Simulation summary

When hafnium at the indium position (site 2 of 2) in monoclinic In$_2$Ga$_5$P$_7$ (space group #8) (1/4 substitution) is calculated with PBEsol (remark: doubtful: it relaxed to a cell whose proportions differ from the given one's by over 8%), the total magnetization of the cell is 0.252 μB and the largest atomic spin magnetic moment is 0.074 μB.
When a neutral vacancy on the indium sublattice in monoclinic Ag$_2$In$_2$GeO$_6$ (space group #12) (33-atom simulation cell) is calculated with r2SCAN (remark: doubtful: the moment doesn't fit the electron count, so bands are partly filled on this k-mesh), the total magnetization of the cell is 1.238 μB and the largest atomic spin magnetic moment is 0.229 μB.
We ran optPBE-vdW on chromium at the gold position in AuCu I (1/16 substitution) (remark: doubtful) and found that its total magnetization of the cell is 3.973 μB.
When gold at the silicon position in rutile-type silicon(IV) oxide (1/16 substitution) is calculated with r2SCAN, the total magnetization of the cell is 1 μB and the largest atomic spin magnetic moment is 0.465 μB.
When Bi substituting for Hg in AgCuHgSiSe4 (space group I-4) (1 in 4) is calculated with HISS (remark: doubtful), the total magnetization of the cell is 0.250 μB and the largest atomic spin magnetic moment is 0.051 μB.
When a neutral Ag vacancy in Mg2AgO6I (space group R3) (40-atom cell) is calculated with r2SCAN, the total magnetization of the cell is 1 μB and the largest atomic spin magnetic moment is 0.164 μB.
We ran PBEsol on neutral interstitial oxygen in monoclinic MgZrGe$_2$O$_7$ (space group #5) (33-atom simulation cell) and found that its total magnetization of the cell is 2 μB and its largest atomic spin magnetic moment is 1.191 μB.
When gold at the gallium position in wurtzite gallium mononitride (space group #186) (5.56% Au-doped) is calculated with r2SCAN, the total magnetization of the cell is 2 μB and the largest atomic spin magnetic moment is 0.493 μB.
When zinc at the boron position in hexagonal Tl$_3$BO$_3$ (thallium(I) orthoborate) (space group #176) (1/4 substitution) is calculated with HSE06 (remark: doubtful), the total magnetization of the cell is 0.250 μB and the largest atomic spin magnetic moment is 0.025 μB.
We ran r2SCAN on a neutral vacancy on the strontium sublattice (8-fold site) in tetragonal Sr$_2$As (space group #139) (30-atom simulation cell) and found that its total magnetization of the cell is 2 μB and its largest atomic spin magnetic moment is 0.082 μB.
When antimony at the tellurium position in monoclinic Mg$_3$Se$_2$Te (space group #9) (1/8 substitution) is calculated with r2SCAN+D3(BJ), the total magnetization of the cell is 1 μB and the largest atomic spin magnetic moment is 0.279 μB.
We ran rVV10 on a neutral Br vacancy in VBr2 (space group P-3m1) (27-atom cell) (remark: not the ground state) and found that its total magnetization of the cell is 28 μB and its largest atomic spin magnetic moment is 2.800 μB.
When antimony at the selenium position in orthorhombic SrSeO$_3$ (strontium selenite) (space group #62) (25% Sb-doped) is calculated with WC (remark: doubtful), the total magnetization of the cell is 0.200 μB and the largest atomic spin magnetic moment is 0.059 μB.
When a neutral vacancy on the sulfur sublattice (site 2 of 2) in monoclinic Ta$_6$CoC$_3$S$_6$ (space group #12) (32-atom simulation cell) is calculated with HSE12, the total magnetization of the cell is 4.019 μB and the largest atomic spin magnetic moment is 1.904 μB.
When a neutral Cs vacancy (site 1 of 3) in Cs4H3Br (space group Pmmm) (32-atom cell) is calculated with PBEsol, the total magnetization of the cell is 1 μB and the largest atomic spin magnetic moment is 0.130 μB.
We ran SOGGA on Cd9Al2Zn13O24 (space group P31m) (middle pair) (remark: doubtful: the moment doesn't fit the electron count, so bands are partly filled on this k-mesh) and found that its total magnetization of the cell is 0.863 μB and its largest atomic spin magnetic moment is 0.026 μB.
When antimony at the tellurium position in tetragonal SrAgTeF (space group #129) (1/8 substitution) is calculated with r2SCAN+D3(BJ)-ATM (remark: doubtful), the total magnetization of the cell is 0.333 μB and the largest atomic spin magnetic moment is 0.089 μB.
We ran r2SCAN on a neutral vacancy on the aluminum sublattice (site 1 of 5) in orthorhombic GaAl$_7$N$_8$ (space group #38) (48-atom simulation cell) (remark: doubtful: the moment doesn't fit the electron count, so bands are partly filled on this k-mesh) and found that its total magnetization of the cell is 0.851 μB and its largest atomic spin magnetic moment is 0.369 μB.
We ran r2SCAN on S substituting for Cl in BaO6Cl2 (space group Fdd2) (1 in 8) and found that its total magnetization of the cell is 1 μB and its largest atomic spin magnetic moment is 0.150 μB.
When Ga substituting for Si in reidite (ZrSiO4) (space group I41/a) (1 in 10) is calculated with PBEsol (remark: doubtful: the moment doesn't fit the electron count, so bands are partly filled on this k-mesh), the total magnetization of the cell is 0.861 μB and the largest atomic spin magnetic moment is 0.057 μB.
When antimony at the zinc position (next to 1 Se and 3 Te) in trigonal MgZn$_3$Se$_2$Te$_2$ (space group #156) (1/12 substitution) is calculated with r2SCAN (remark: doubtful), the total magnetization of the cell is 0.333 μB and the largest atomic spin magnetic moment is 0.112 μB.
When C substituting for O (site 1 of 2) in ZnTa2O6 (space group P42/mnm) (8.33% C) is calculated with optB86b-vdW, the total magnetization of the cell is 2 μB and the largest atomic spin magnetic moment is 0.711 μB.
When a neutral vacancy on the hydrogen sublattice (2-fold site) in tetragonal Rb$_2$CrH$_5$ (space group #123) (32-atom simulation cell) is calculated with r2SCAN+rVV10 (remark: not the ground state), the total magnetization of the cell is 13 μB and the largest atomic spin magnetic moment is 2.571 μB.
When scandium at the titanium position in orthorhombic HfTiO$_4$ (hafnium titanate) (space group #30) (1/4 substitution) is calculated with LDA (remark: doubtful: the moment doesn't fit the electron count, so bands are partly filled on this k-mesh), the total magnetization of the cell is 0.897 μB and the largest atomic spin magnetic moment is 0.085 μB.
When a neutral manganese-on-titanium antisite in monoclinic TiMnO$_4$ (space group #13) (24-atom simulation cell) is calculated with r2SCAN (remark: not the ground state), the total magnetization of the cell is 15 μB and the largest atomic spin magnetic moment is 2.660 μB.
We ran HSE06 on a neutral vacancy on the selenium sublattice (next to 2 Mn and 1 Sn) in monoclinic MnSnSe$_4$ (space group #12) (36-atom simulation cell) and found that its total magnetization of the cell is 19.98 μB and its largest atomic spin magnetic moment is 4.061 μB.
We ran r2SCAN on Bi substituting for Se in MgCd2SSe2 (space group Cmc21) (1 in 12) and found that its total magnetization of the cell is 1 μB and its largest atomic spin magnetic moment is 0.330 μB.
When bismuth at the silicon position in zinc orthosilicate-V (space group #74) (1/4 substitution) is calculated with r2SCAN+D3(BJ), the total magnetization of the cell is 0.969 μB and the largest atomic spin magnetic moment is 0.259 μB.
When arsenic at the sulfur position (site 3 of 5) in monoclinic NaPS$_3$ (space group #11) (1/24 substitution) is calculated with LDA, the total magnetization of the cell is 1 μB and the largest atomic spin magnetic moment is 0.287 μB.
When carbon at the selenium position in B4 magnesium selenide (1/24 substitution) is calculated with mBEEF, the total magnetization of the cell is 1.998 μB.
When a neutral vacancy on the iron sublattice in orthorhombic FeVO$_4$ (iron orthovanadate) (space group #74) (24-atom simulation cell) is calculated with mTASK (remark: doubtful: the moment doesn't fit the electron count, so bands are partly filled on this k-mesh), the total magnetization of the cell is 3.414 μB and the largest atomic spin magnetic moment is 3.732 μB.
We ran r2SCAN on cobalt at the chromium position in trigonal NaCrSe$_2$ (space group #164) (1/9 substitution) and found that its total magnetization of the cell is 24 μB and its largest atomic spin magnetic moment is 3.075 μB.